First-principles data

formula & space group & case & functional & result \\
\hline
ordered KHg$_{0.5}$Zn$_{0.5}$Br$_3$ & R3, #146 & - & r2SCAN+rVV10 shifted to the HSE06 gap & ordinary-ray index of refraction at a wavelength of 589 nm 2.00; refractive index for 589 nm light polarised parallel to the c-axis 1.79 \\
BaV(BO$_3$)$_2$ & R$\bar{3}$, #148 & - & r2SCAN+U & m(V) 0.84 μB \\
HfPtCu & I4mm, #107 & - & r²SCAN & spectral extent of optical hyperbolicity 0.00 eV; mean ε2 over 800–2500 nm (interband only, no Drude term) 8.0 \\
YNi4Rh & F-43m & - & r²SCAN & saturation magnetic polarisation J$_s$ 0.40 T; spin polarization at E$_F$ -66 % \\
Ca$_2$Rh$_4$PdSb$_3$ & P$\bar{4}$m2, #115 & - & r²SCAN & L* (CIELAB colour) 77; redness (a*) 0.00; yellowness (b*) 4; C* (CIELAB color) 4 \\
Cs2RbTlBi2 & Ibam & - & r2SCAN+rVV10 & closest Tl–Bi contact distance 3.08 Å; closest Rb–Bi contact distance 3.67 Å; closest Cs–Bi contact distance 3.81 Å \\
LaAgAsO & P4/nmm & - & r²SCAN & bulk resistivity times mean free path along the axis where the product is largest 58.6 ×10⁻¹⁶ Ω m² \\
RhPtAu$_2$Bi$_6$ & P2$_1$/c, #14 & - & r2SCAN+rVV10 & Drude plasma frequency 3.44 eV; rms Fermi velocity ⟨v_F²⟩^(1/2) 4.80 ×10⁵ m/s; figure of merit ρ$_{0λ}$ 21.4 ×10⁻¹⁶ Ω m²; ω$_p$,min 3.21 eV; maximum plasma frequency 3.73 eV; figure of merit ρλ along the optimal transport axis 18.8 ×10⁻¹⁶ Ω m² \\
ZrPd5Al4 & P4/mmm & - & r²SCAN & bulk modulus (K) 164 GPa \\
La$_2$RuPd & P4/mmm, #123 & - & r²SCAN & Bader volume averaged over La sites 21.4 Å3; Bader volume averaged over Ru sites 25.3 Å3; Bader volume averaged over Pd sites 25.9 Å3 \\
Mn$_2$Pd$_8$In & C2/m, #12 & - & r²SCAN & Mn 3d contribution to N(E$_F$) in states per eV per Mn atom 0.11; Pd 4d contribution to N(E$_F$) in states per eV per Pd atom 0.23; In 5s contribution to N(E$_F$) in states per eV per In atom 0.074; In 5p contribution to N(E$_F$) in states per eV per In atom 0.32 \\
Li$_3$Mn$_2$FeO$_6$ & C2/m, #12 & - & r2SCAN+U shifted to the HSE06 gap & refractive index in the long-wavelength limit 2.14; electronic dielectric constant 4.56; n(589 nm) 2.28; zero-frequency electronic birefringence Δn(0) 0.390; birefringence at 589 nm 0.550; direct absorption edge (α = 1 μm⁻¹) 2.41 eV \\
BaAcMnS$_4$ & Cmcm, #63 & - & r²SCAN & EFG V$_{zz}$ (Ba) -1.79 ×10²¹ V/m²; EFG asymmetry parameter η at the Ba site 0.04; Ba quadrupolar coupling magnitude 10.2 MHz; frequency of the uppermost Ba NQR line 5.10 MHz; EFG V$_{zz}$ (Mn) 1.95 ×10²¹ V/m²; EFG asymmetry parameter η at the Mn site 0.04 \\
FrKMnCl$_4$ & P2$_1$/m, #11 & - & r2SCAN+U+rVV10 & density of states effective mass for electrons 0.45 m_e; conduction band effective density of states N$_c$ at 300 K 7.5e+18 per cm³; energy separation to the next conduction band of the same spin 0.24 eV; m$_h$* 2.1 m_e; DOS effective mass m*$_{DOS}$ (holes) 5.0 m_e; effective DOS N$_v$ (T = 300 K) 2.8e+20 per cm³ \\
TiP$_2$O$_7$ & C2/c, #15 & - & r²SCAN & m$_e$* (6° from c*) 3.6 m_e; conduction-band effective mass along b 4.6 m_e; electron mass 6° off the a-axis 6.2 m_e \\
TiTaMn$_2$Rh$_2$Al$_2$ & P$\bar{4}$m2, #115 & - & r²SCAN & total spin moment (SOC included) 1.00 μB per formula unit \\
MoPd$_9$Ag$_2$ & P4/mmm, #123 & - & r²SCAN & g(E$_F$) 0.87 per eV per atom \\
KMnCrSe$_3$ & P2$_1$/m, #11 & - & r²SCAN & 4p orbital population per Se atom (occupied states) 4.8; barycentre of the filled part of the Se 4p band referenced to the valence band edge E$_v$ -2.79 eV \\
K3Tm(PO4)2 & P21/m & - & r²SCAN & average Bader charge of K 0.86 e; average Bader charge of Tm 2.32 e; average Bader charge of P 3.86 e; average Bader charge of O -1.58 e \\
Tl2TcCl6 & Fm-3m & - & HSE06 & theoretical smallest direct gap 3.07 eV \\
C6H5AgN2O2S & P21/c & - & r2SCAN+rVV10 shifted to the HSE06 gap & refractive index in the long-wavelength limit 1.94; electronic dielectric constant 3.78; n(589 nm) 2.01; zero-frequency electronic birefringence Δn(0) 0.348; birefringence at 589 nm 0.395; ν$_d$ 17 \\
Sc$_4$NiRu$_2$Sn & R$\bar{3}$m, #166 & Mössbauer hyperfine parameters of 119Sn & r²SCAN & isomer shift at Sn nuclei (CaSnO$_3$ or SnO$_2$ standard) 1.71 mm/s; Mössbauer quadrupole splitting of tin 0.01 mm/s; EFG V$_{zz}$ (Sn) -0.095 ×10²¹ V/m²; EFG asymmetry parameter η at the Sn site 0.00 \\
LiEu2IrO6 & P21/c & - & r²SCAN & modulus of the Eu atomic spin moment with SO coupling 6.10 μB; modulus of the Ir atomic spin moment with SO coupling 0.91 μB; modulus of the O atomic spin moment with SO coupling 0.18 μB; total spin moment (SOC included) 10.11 μB per formula unit \\
KLiPbF4 & P21/m & - & r²SCAN & density of states effective mass for electrons 3.2 m_e; conduction band effective density of states N$_c$ at 300 K 1.4e+20 per cm³; energy separation to the next conduction band 0.10 eV; m$_h$* 8.7 m_e; DOS effective mass m*$_{DOS}$ (holes) 16 m_e; effective DOS N$_v$ (T = 300 K) 1.7e+21 per cm³ \\
Mg$_2$B$_{24}$C & P$\bar{4}$n2, #118 & - & r²SCAN & Pugh's ratio B/G 1.04; longitudinal sound velocity 13.7 km s⁻¹; shear wave velocity 8.91 km s⁻¹; Debye-averaged speed of sound 9.78 km s⁻¹; Debye temp. 1485 K; κ$_L$,min 4.6 W/(m·K) \\
La$_2$YAs$_3$ & P$\bar{3}$m1, #164 & - & r2SCAN+rVV10 & volume per atom 27.7 Å3/atom \\
LaCu$_3$Te$_3$ & R$\bar{3}$, #148 & - & r2SCAN+rVV10 & energy offset between the first and second valence bands 0.00 eV \\
Cu$_2$NiPS$_4$ & I$\bar{4}$, #82 & - & r2SCAN shifted to the HSE06 gap & ordinary-ray index of refraction at a wavelength of 589 nm 3.32; refractive index for 589 nm light polarised parallel to the c-axis 3.59 \\
Sr$_3$Mg$_2$Ag$_4$ & C2/m, #12 & - & r²SCAN & Drude plasma frequency 4.28 eV; rms Fermi velocity ⟨v_F²⟩^(1/2) 6.12 ×10⁵ m/s; figure of merit ρ$_{0λ}$ 17.4 ×10⁻¹⁶ Ω m²; ω$_p$,min 3.64 eV; maximum plasma frequency 4.85 eV; figure of merit ρλ along the optimal transport axis 14.1 ×10⁻¹⁶ Ω m² \\
FrGeF$_5$ & Imma, #74 & - & r2SCAN shifted to the HSE06 gap & direct absorption edge (α = 1 μm⁻¹) 8.37 eV; theoretical absorption onset energy minus bandgap 0.63 eV; direct absorption edge (α = 10 μm⁻¹) 8.90 eV; α$_{direct}$ at λ = 589 nm 0.00 per μm; ideal solar cell efficiency for a 0.5 μm thick absorber with direct absorption only 0.0 % \\
Y$_6$Ir$_2$O & P2$_1$/c, #14 & - & r²SCAN & closest Y–O contact distance 2.41 Å; closest Y–Ir contact distance 2.73 Å \\
V$_4$ZnC$_2$As & P$\bar{6}$m2, #187 & - & r²SCAN & heat of formation -0.51 eV/atom \\